- amorphous InGaZnO4, O atom (bonded to 2 Ga and 1 Zn; 2.99 Å from the defect) at interstitial H (charge -1; as a hydroxyl; nearest metals Ga at 2.2 Å, Zn at 2.3 Å, Ga at 2.7 Å, Ga at 2.7 Å and In at 3.0 Å): LAK on r2SCAN geometries (remark: such values missed their lab check; a learned potential made the glass; metals trap two of the electrons, and in HSE06 such forms are almost never as stable as charge +1) quadrupole coupling C_Q of ¹⁷O 3.12 MHz